Calculated properties

hydrolysis of the Cd–S bond in the CdS cluster model Cd(OH)(H₂O)₂-SH by H2O in aqueous solution, +3 explicit H2O, pure H2O, hydrolysis
functional: ωB97M-V/SMD//B3LYP-D4
remark: this method missed its lab check; includes the metal's uptake of water; the metal may hold too few waters
G_rel of the reactant complex (RC) at 25 °C, with the infinitely separated reactants set to zero: -4.8 kJ mol⁻¹
relative Gibbs free energy of the Cd–S cleavage TS at 25 °C (separated reactants = 0): 58.6 kJ mol⁻¹
ΔG of the product complex vs. separated reactants (25 °C): 57.2 kJ mol⁻¹

RuCp2 adsorbed on fluorinated monoclinic ZrO2(001), with 7.5 bridging F per nm², molecularly adsorbed at 0.93 per nm²
functional: r²SCAN+rVV10
shortest bond from adsorbate C to surface Zr: 2.86 Å
maximum adsorption-induced C–C bond length change: 0.016 Å
largest Δd(Ru-C) on adsorption: -0.015 Å

reaction Ru(dmpd)2* → Ru(dmpd)* + dmpd* on Ru(0001) precovered with 5.0 H per nm², 1.59 nm² cell, dmpd: 2,4-dimethylpentadienyl
functional: harmonic transition-state theory on optB88-vdW//rev-vdW-DF2
remark: the same calculation in rev-vdW-DF2 missed its lab check on clean surfaces' barriers; the barrier may be far too high, as the path may not begin at the reactant's lowest pose; the search may have missed a lower arrangement of the layer; DFT didn't follow the whole path; the saddle is mainly another motion than the bond's breaking; may be too fast, as any rise to the separated fragments isn't counted
log10 kf(200 °C) in s⁻¹: 4.1
log10 kf(300 °C) in s⁻¹: 5.6
log10 kf(400 °C) in s⁻¹: 6.7

cassiterite (tin dioxide), Sn-site Os (OsSn), total magnetization (μB): 3 for q = +1, 2 for q = 0
functional: HISS
remark: such values missed their lab check
emission FWHM at 0 K for electron capture in charge state +1: 0.49 eV
emission FWHM at 0 K for hole capture in charge state 0: 0.49 eV